* Cs$_3$Cl$_2$Br (space group P-3m1): HSE06@PBE calculated smallest direct gap 5.820 eV